{"compound": "m-hafnium(IV) oxide", "system": "Ag replacing Hf, charge -1, atom: Ag with 4 O at 1.96 to 2.04 Å, part of the defect", "method": "HSE06 ΔSCF on r2SCAN geometries", "remark": "such values missed their lab check, which had only other elements; less sure, as charge may have moved towards the hole", "Ag 3d core-level binding energy shift relative to substitutional Ag on the Hf site in charge state -3 [eV]": 4.73}
{"compound": "wurtzite ZnO", "space_group": "P63mc", "system": "Ag on Zn's site next to S on O's site, charge -1, atom: Ag with 3 O at 2.27 to 2.29 Å, 1 S at 2.45 Å and 2 Zn at 2.86 to 2.87 Å, part of the defect", "method": "PBEsol ΔSCF on r2SCAN geometries", "remark": "such values missed their lab check, which had only other elements", "Ag 3d core-level binding energy shift relative to substitutional Ag on the Zn site in charge state -1 [eV]": 0.36}